* ordered Mg0.5Cd0.5S0.5Se0.5 in P3m1, +1.2% uniaxial strain along [11-20]: DFT-PBEsol volume 25.5 Å3/atom